First-principles data

Ca2NiPd3As4 (P-4m2)
functional: DFT-r2SCAN
plasma frequency: 4.07 eV
rms electron group velocity at EF: 5.17 ×10⁵ m/s
product of resistivity and mean free path: 16.7 ×10⁻¹⁶ Ω m²
smallest intraband plasma frequency: 3.33 eV
max. plasma freq.: 4.39 eV
ρλ product along the best axis: 14.0 ×10⁻¹⁶ Ω m²